DFT-PBEsol gives Cu2AgPSe4 (I-42m) a lowest optical phonon at the zone centre (negative if imaginary) of 16.43 cm⁻¹.

DFT-PBEsol gives MoZrN (P4/nmm) a lowest optical phonon at the zone centre (negative if imaginary) of 136.1 cm⁻¹.

PET-OMAD-S+D3(BJ) (machine-learned potential) predicts that AlGaSeS (P3m1) has a lowest optical phonon at the zone centre (negative if imaginary) of 53.80 cm⁻¹.

DFT-PBEsol gives BSi2P (I-42d) a lowest optical phonon at the zone centre (negative if imaginary) of 195.2 cm⁻¹.

PET-OMat-S (machine-learned potential) gives SnPd5 (Cmme) a lowest optical phonon at the zone centre (negative if imaginary) of 36.09 cm⁻¹.

DFT-PBEsol predicts that GaAuZr4 (P4/mcc) has a lowest optical phonon at the zone centre (negative if imaginary) of 75.27 cm⁻¹.

EAM (force field) predicts that Cu4NiPd (P4/mmm) (remark: doubtful: it relaxed to a cell whose proportions differ from the given one's by over 8%) has a lowest optical phonon at the zone centre (negative if imaginary) of 72.74 cm⁻¹.

PET-OMAD-S (machine-learned potential) predicts that Pd8Ga2Ge (Immm) has a lowest optical phonon at the zone centre (negative if imaginary) of 77.08 cm⁻¹.

DFT-PBEsol predicts that PtPu2 (Pnma) has a lowest optical phonon at the zone centre (negative if imaginary) of 30.33 cm⁻¹.

PET-OMAD-S (machine-learned potential) predicts that Ir2LaGeSi (I4mm) has a lowest optical phonon at the zone centre (negative if imaginary) of 107.4 cm⁻¹.

DFT-PBEsol gives TiV (P4/nmm) a lowest optical phonon at the zone centre (negative if imaginary) of 135.0 cm⁻¹.

DFT-PBEsol gives Co5Fe3 (P3m1) a lowest optical phonon at the zone centre (negative if imaginary) of 58.58 cm⁻¹.

PET-OMat-S (machine-learned potential) predicts that ScFeSi (P4/nmm) has a lowest optical phonon at the zone centre (negative if imaginary) of 165.8 cm⁻¹.

DFT-PBEsol predicts that Ga5Co4Mn (P4/mmm) has a lowest optical phonon at the zone centre (negative if imaginary) of 75.90 cm⁻¹.

DFT-PBEsol gives Sn2Ga3PtCa3 (P-62m) a lowest optical phonon at the zone centre (negative if imaginary) of 64.48 cm⁻¹.

DFT-PBEsol predicts that Cu4Co (R-3m) has a lowest optical phonon at the zone centre (negative if imaginary) of 72.84 cm⁻¹.

MACE-MPA-0 (machine-learned potential) gives ScAcTeO6 (P312) a lowest optical phonon at the zone centre (negative if imaginary) of 101.1 cm⁻¹.

PET-OMat-S (machine-learned potential) gives NiSiP2 (P3m1) a lowest optical phonon at the zone centre (negative if imaginary) of 101.2 cm⁻¹.

PET-MAD-S 1.6 (machine-learned potential) predicts that Pd6Sn2Si (P-62m) has a lowest optical phonon at the zone centre (negative if imaginary) of 77.12 cm⁻¹.

PET-OMat-S (machine-learned potential) predicts that Zn3BeS4 (I-42m) has a lowest optical phonon at the zone centre (negative if imaginary) of 102.0 cm⁻¹.

PET-OMat-S+D3(BJ) (machine-learned potential) gives Ga4In2As3Sb3 (P31m) a lowest optical phonon at the zone centre (negative if imaginary) of 36.91 cm⁻¹.

DFT-PBEsol predicts that RhRuSrSi2 (I-4m2) has a lowest optical phonon at the zone centre (negative if imaginary) of 138.2 cm⁻¹.

DFT-PBEsol predicts that Ti2W2C3 (C2/m) has a lowest optical phonon at the zone centre (negative if imaginary) of 140.9 cm⁻¹.

PET-OMat-S (machine-learned potential) gives MgCaSi2P4 (I-4) a lowest optical phonon at the zone centre (negative if imaginary) of 93.44 cm⁻¹.